Mo2NiO7 (R-3) was studied in r2SCAN+U, Reuss's bound at 300 K, where its r2SCAN+U Reuss bulk modulus BR at 300 K equals 14 GPa. U2MnO6 (P4_2/mnm) was studied in r2SCAN+U, Reuss's bound at 300 K, where its r2SCAN+U Reuss bulk modulus BR at 300 K equals 127 GPa. Within r2SCAN+U, Reuss's bound at 300 K, CrAl3O6 (R3) is found to have a r2SCAN+U Reuss bulk modulus BR at 300 K of 241 GPa. Within r2SCAN+U, Reuss's bound at 300 K, AlFeAc2O6 (Fm-3m) is found to have a r2SCAN+U Reuss bulk modulus BR at 300 K of 183.4 GPa. Within r2SCAN+U, Reuss's bound at 300 K, Cr2MgO4 (Fd-3m) is found to have a r2SCAN+U Reuss bulk modulus BR at 300 K of 181 GPa. Measurements on Cr2MgO4 (Fd-3m) find a bulk modulus of 189 GPa (spinel). Within r2SCAN+U+rVV10, Reuss's bound at 300 K, MnNiRb2Cl6 (P4/mmm) is found to have a r2SCAN+U Reuss bulk modulus BR at 300 K of 39 GPa. Within r2SCAN+U, Reuss's bound at 300 K, MnB2O4 (I-4) is found to have a r2SCAN+U Reuss bulk modulus BR at 300 K of 176 GPa. Within r2SCAN+U, Reuss's bound at 300 K, NiGeB2O6 (R-3) is found to have a r2SCAN+U Reuss bulk modulus BR at 300 K of 176 GPa.